Calculated properties

HSE06 gives Mg3Zn3In2N2S6 in Pca21 (carriers: electrons) (remark: or more) a maximum eigenvalue of the electron effective mass tensor at the HSE06 level of 50 m_e.